Simulation summary

Task: estimate the r2SCAN result for Y16FeW7O48 (space group P1).
Answer: ΔE<sub>f</sub> -3.21 eV per atom

Task: estimate the r2SCAN+rVV10 result for InAsTe (space group Pnma).
Answer: rigidity modulus 15 GPa and modulus of elasticity 38 GPa

Q: What does r2SCAN give for Rb2LiAsO4 (space group Cmc21)?
A: The ΔE<sub>f</sub> is -1.94 eV per atom.

Task: estimate the r2SCAN+U result for a (110) slab of franklinite (zinc ferrite) (on: cation).
Answer: adsorption energy E<sub>ads</sub> of NH<sub>3</sub> on a surface metal or metalloid cation -1.66 eV